First-principles data

r²SCAN+rVV10 gives MoS₂(0001) [P6₃/mmc] with a Ta₂AlC(0001) [P6₃/mmc] overlayer a shortest film–substrate distance of 2.48 Å and a potential step due to the interface dipole of 0.0833 eV.
r²SCAN+rVV10 gives HfO₂(110) [Fm3̄m] with a Mo₅Ge₃(110) [I4/mcm] overlayer a shortest film–substrate distance of 2.08 Å and a potential step due to the interface dipole of 1.55 eV.
r²SCAN+rVV10 predicts that BaTiO₃(112̄0) [R3m] with a Ti₅Se₄(100) [I4/m] overlayer has a shortest film–substrate distance of 1.87 Å and a potential step due to the interface dipole of -0.0911 eV.
r²SCAN+rVV10 gives MgBr₂(0001) [P3̄m1] with a Zr₃O(0001) [R3̄c] overlayer a shortest film–substrate distance of 3.26 Å and a potential step due to the interface dipole of 1.23 eV.
r²SCAN+rVV10 predicts that BiCuS₂(100) [Pnma] with a TmAu(100) [Pm3̄m] overlayer has a shortest film–substrate distance of 2.53 Å and a potential step due to the interface dipole of -0.775 eV.
r²SCAN+rVV10 gives Ga₂O₃(011̄2) [R3̄c] with a HfSi₂(010) [Cmcm] overlayer a shortest film–substrate distance of 2.07 Å and a potential step due to the interface dipole of 0.0447 eV.
r²SCAN+rVV10 gives SiO₂(110) [I4̄2d] with a TiO₂(101) [I4₁/amd] overlayer a shortest film–substrate distance of 1.65 Å.
r²SCAN+rVV10 predicts that Nb₂O₅(100) [C2/c] with a TiAl(101) [P4/mmm] overlayer has a shortest film–substrate distance of 1.79 Å and a potential step due to the interface dipole of -0.505 eV.
r²SCAN+rVV10 gives Sc₂O₃(110) [Ia3̄] with an Au(110) [Fm3̄m] overlayer a shortest film–substrate distance of 2.23 Å and a potential step due to the interface dipole of 1.49 eV.
r²SCAN+rVV10 gives Fm-3m Au(111) on Pnma InSbS3(001) a shortest film–substrate distance of 2.50 Å and a potential step due to the interface dipole of 0.428 eV.
r²SCAN+rVV10 predicts that VFeSb(110) [F4̄3m] with a RuAl(110) [Pm3̄m] overlayer, lattice match 2 has a shortest film–substrate distance of 2.38 Å and a potential step due to the interface dipole of 0.767 eV.
r²SCAN+rVV10 predicts that GeAsSe(001) [Pnna] with a CoPt(001) [P4/mmm] overlayer has a shortest film–substrate distance of 2.31 Å and a potential step due to the interface dipole of -0.506 eV.
r²SCAN+rVV10 predicts that AlInP₂(001) [P4̄m2] [zincblende (100)] with a MnPt(001) [P4/mmm] overlayer has a shortest film–substrate distance of 2.39 Å.
r²SCAN+rVV10 predicts that P-62m Yb3Si5(10-10) on R-3m Ge4As2Te7(0001) has a shortest film–substrate distance of 2.64 Å and a potential step due to the interface dipole of -0.779 eV.
r²SCAN+rVV10 predicts that RuGa₂(111) [Fddd] with a TiAlN₂(001) [P4/mmm] [rock salt (100)] overlayer has a shortest film–substrate distance of 2.18 Å and a potential step due to the interface dipole of -2.84 eV.
r²SCAN+rVV10 gives ZnGa₂Se₄(001) [I4̄] with a Bi₂Ti₄O₁₁(100) [C2/c] overlayer a shortest film–substrate distance of 1.86 Å.
r²SCAN+rVV10 predicts that Pm-3m CuAu3(100) on Fd-3m ZnGa2O4(100) has a shortest film–substrate distance of 1.87 Å and a potential step due to the interface dipole of -1.21 eV.
r²SCAN+rVV10 predicts that I4/mmm Hf3Te2(001) on Fm-3m ZrO2(111) has a shortest film–substrate distance of 3.16 Å and a potential step due to the interface dipole of -0.0673 eV.
r²SCAN+rVV10 predicts that Pm-3m PrHg(100) on Pm-3m CsPbBr3(100) has a shortest film–substrate distance of 3.01 Å and a potential step due to the interface dipole of -0.718 eV.
r²SCAN+rVV10 gives NdNbO₄(110) [C2/c] with a Sc₂C(011̄1) [P3̄m1] overlayer a shortest film–substrate distance of 2.05 Å and a potential step due to the interface dipole of 1.76 eV.
r²SCAN+rVV10 predicts that RbSmSe₂(0001) [R3̄m] with a PtSi(011) [Pnma] overlayer, lattice match 2 has a shortest film–substrate distance of 3.33 Å and a potential step due to the interface dipole of 3.01 eV.
r²SCAN+rVV10 predicts that CsAuCl₃(001) [I4/mmm] with a LaBi(100) [Fm3̄m] overlayer has a shortest film–substrate distance of 2.95 Å and a potential step due to the interface dipole of -0.456 eV.
r²SCAN+rVV10 gives HfSiO₄(101) [I4₁/amd] with a Ni₃Sn₄(100) [C2/m] overlayer, lattice match 2 a shortest film–substrate distance of 1.90 Å and a potential step due to the interface dipole of 0.562 eV.
r²SCAN+rVV10 gives HfZrO₄(102̄) [P2₁] [ferroelectric hafnia (210)] with a Pd₃B(010) [Pnma] overlayer a shortest film–substrate distance of 2.30 Å and a potential step due to the interface dipole of 0.599 eV.
r²SCAN+rVV10 gives NaTlO₂(101̄4) [R3̄m] with a PtSe₂(0001) [P3̄m1] overlayer a shortest film–substrate distance of 3.02 Å and a potential step due to the interface dipole of 0.216 eV.
r²SCAN+rVV10 predicts that CaHI(001) [P4/nmm] with a FePt(001) [P4/mmm] overlayer has a shortest film–substrate distance of 2.89 Å and a potential step due to the interface dipole of 1.14 eV.
r²SCAN+rVV10 gives Lu₂O₃(110) [Ia3̄] with a Zr(0001) [P6₃/mmc] overlayer a shortest film–substrate distance of 2.08 Å and a potential step due to the interface dipole of 2.90 eV.
r²SCAN+rVV10 predicts that Be₂C(111) [Fm3̄m] with a TiC(100) [Fm3̄m] overlayer has a shortest film–substrate distance of 1.94 Å and a potential step due to the interface dipole of 1.05 eV.
r²SCAN+rVV10 gives Pm-3m RuAl(100) on I-42m Cu2ZnSiTe4(001) a shortest film–substrate distance of 2.43 Å and a potential step due to the interface dipole of 0.245 eV.
r²SCAN+rVV10 predicts that TiO₂(112) [I4₁/amd] with a ScB₂(112̄0) [P6/mmm] overlayer has a shortest film–substrate distance of 1.46 Å and a potential step due to the interface dipole of -1.51 eV.
r²SCAN+rVV10 predicts that I4/mmm NbPd3(001) on P63/mmc WSe2(0001) has a shortest film–substrate distance of 2.50 Å and a potential step due to the interface dipole of 0.414 eV.
r²SCAN+rVV10 gives SnWO₄(010) [Pnna] with a TaN(101̄0) [P6̄2m] overlayer a shortest film–substrate distance of 2.14 Å.